Calculations on the neutral Ti self-interstitial in HfTi4N4 (hafnium titanium nitride) (I4/m) (36-atom host supercell, chemical potentials taken from the elemental phases) with OFR2 (remark: doubtful: it includes the strain energy of another functional's geometry) yield a formation enthalpy of 6.63 eV. Calculations on the (1 0 0) surface plane of Cu2O (cuprous oxide) (Cmcm) (thickness t = 7.4 Å) with HSE12s (remark: doubtful: it includes the strain energy of another functional's geometry) yield a surface energy γ of 0.54 J/m^2. Calculations on Ba3SiO (I4/mcm) with DFT (PBEsol) yield a formation energy per atom of -1.26 eV/atom. Calculations on a neutral Sc vacancy defect in Sc-Rh-Zn compound ScRhZn4 (F-43m) (periodic cell with 24 atoms) with r2SCAN meta-GGA yield a mean radial shift ⟨Δr⟩ of the defect's first neighbours (negative if inward) of -0.012 Å and a maximum change in position of a host atom of 0.130 Å. Calculations on the Y-Ag-In compound Y3AgIn5 (P31m) with DFT-LDA yield a DOS near EF (about ±0.4 eV) of 0.457 states/eV per atom. With optPBE-vdW, we obtain for the (001) surface of Co2Ag2Cu3 (C2/m) (11.8 Å film) a vacuum work function of 4.36 eV. Calculations on VIr2Te3Se3 (Cm) with r2SCAN meta-GGA yield a formation energy per atom of -0.43 eV/atom. With MGGAC, we obtain for neutral Ga on the Sn site (site 2 of 3) in Sr-Mg-Ga-Sn compound Sr2Mg3GaSn4 (P-4m2) (periodic cell with 30 atoms) (remark: doubtful) a DOS near EF (about ±0.4 eV) of 0.217 states/eV per atom. With DFT-LDA, we obtain for Ca5Ir3O12 (calcium iridium oxide) (P-62m) a DOS near EF (about ±0.4 eV) of 0.558 states/eV per atom. With HISS+SOC, we obtain for a (010) slab of LaPTe (thickness t ≈ 8 Å (ordered-cell indices), S substitution at the outermost Te sites) a CBM depth below vacuum of 3.79 eV. Calculations on the (1 0 0) surface plane of SrAgAl2Si (strontium silver aluminum silicide) (Imm2) (thickness t = 6.3 Å) with v2-sregTM yield a vacuum work function of 3.82 eV. With DFT-LDA, we obtain for Ag replacing Pd in PdSe2 (palladium diselenide) (P2_1/c) (substitution level 1/12) (remark: doubtful: it includes the strain energy of another functional's geometry) a ΔE_sub of -0.15 eV. Calculations on TiVSi4 (titanium vanadium silicide) (C2/m) with SevenNet-l3i5 (machine-learned potential) yield an average volume per atom of 13.7 Å³/atom. With r²SCAN+D3(BJ), we obtain for TiBr2I (Amm2) an a-axis lattice constant of 6.113 Å, a b of 12.14 Å and a c lattice constant of 6.731 Å. Calculations on the neutral Na self-interstitial in CsNaPb2Br6 (cesium sodium lead bromide) (R3) (periodic cell with 30 atoms) with DD-PBE0 (remark: doubtful) yield a total spin moment per cell of 0.500 Bohr magnetons and a maximum local spin moment of 0.069 Bohr magnetons. With MACE-MPA-0 (machine-learned potential), we obtain for As replacing Ge (site 2 of 3) in IrGe4 (iridium germanide) (P3_121) (substitution level 1/24) a ΔE_sub of 0.02 eV. Calculations on S replacing F in LiBiF4 (lithium bismuth fluoride) (I4_1/a) (substitution level 1/16) with r²SCAN+D4 yield a total spin moment per cell of 1 Bohr magnetons and a maximum local spin moment of 0.690 Bohr magnetons. With r²SCAN+D3(BJ), we obtain for a 2D slab of BeSe (beryllium selenide) an ionization potential of 6.03 eV. With BEEF-vdW, we obtain for the (001) surface of Co2Ni (I41/amd) (5.2 Å film) a DOS near EF (about ±0.2 eV) of 1.390 states/eV per atom, a spin polarization P close to the Fermi level of -76.65 % and a maximum local spin moment of 1.905 Bohr magnetons. With DFT (PBEsol), we obtain for Ir replacing Co (next to 10 Co and 2 Hf) in Hf-Co compound HfCo8 (I4/mmm) (substitution level 1/24) a ΔE_sub of -0.16 eV. With r2SCAN meta-GGA, we obtain for Mo substituting for Cd in cinnabar-type CdTe (P3121) (1 in 12) a ΔE_sub of 2.73 eV. Calculations on Hf substituting for Zr in ZrTa2SiC4 (P3m1) (1 in 4) with r2SCAN meta-GGA yield an a-axis lattice constant of 3.361 Å, a c lattice constant of 11.13 Å, an average of the 4 shortest interatomic distances from the doping site of 2.140 Å and a per-atom volume change ΔV/V0 of -0.239 %. Calculations on neutral Rh on the Au site (site 2 of 2) in Y-Rh-Au compound YRhAu2 (I-4m2) (periodic cell with 32 atoms) with r²SCAN+D3(BJ) yield a DOS near EF (about ±0.4 eV) of 0.503 states/eV per atom. Calculations on Ti3Nb3Co7 (R3m) with r²SCAN+rVV10 (remark: doubtful) yield a DOS near EF (about ±0.4 eV) of 1.051 states/eV per atom, a spin polarization P close to the Fermi level of -17.60 % and a maximum local spin moment of 1.783 Bohr magnetons. With r²SCAN+D4, we obtain for the (11-20) surface plane of BeHgS2 (beryllium mercury sulfide) (R3m) (thickness t = 7.5 Å) a surface energy γ of 0.25 J/m^2. With BEEF-vdW, we obtain for the (1 1 0) surface plane of Fe-Co-Ni compound FeCo2Ni (P4mm) (thickness t = 3.5 Å) a magnetic moment per atom of 1.80 μ_B/atom. Calculations on the (110) surface of Zr3Se4 (C2/m) (10.4 Å film) with r²SCAN+SOC yield a vacuum work function of 4.18 eV. With HSE06 hybrid DFT, we obtain for the (11-20) surface plane of BaOsFeO6 (barium osmium iron oxide) (P312) (thickness t = 10.2 Å) (remark: doubtful: this k-mesh is coarse for a metal) a CBM depth below vacuum of 5.04 eV. Calculations on the (100) surface of TiNb3C2N2 (I4/mmm) (10.9 Å film) with HISS (remark: doubtful: it includes the strain energy of another functional's geometry) yield a surface energy γ of 1.54 J/m^2. Calculations on Si substituting for Tl in TlTe (C2/c) (1 in 16) with HSE06 hybrid DFT (remark: doubtful) yield a DOS near EF (about ±0.4 eV) of 0.139 states/eV per atom. With r2SCAN meta-GGA, we obtain for Be replacing Ni in fluorite-type nickel disilicide (substitution level 1/8) a DOS near EF (about ±0.4 eV) of 0.269 states/eV per atom. With HSE06 hybrid DFT, we obtain for a neutral Sb-on-Nb antisite (11-fold site) in Nb5Ge2Sb (I4/mcm) (32-atom cell) a DOS near EF (about ±0.4 eV) of 0.435 states/eV per atom.